Calculated properties

Compound	System	Method	Remark	Quadrupole coupling C_Q of ⁶⁷Zn [MHz]	Field-gradient asymmetry η
a-InGaZnO<sub>4</sub> (low density, 5.53 g/cc)	Zn atom (bonded to 4 O; 2.29 Å from the defect) at interstitial H (charge +1; as a hydroxyl; nearest metals Zn at 2.3 Å, Ga at 2.5 Å, In at 2.6 Å, Zn at 2.8 Å and In at 2.9 Å)	r²SCAN	such values missed their lab check; a learned potential made the glass	-12.9	0.28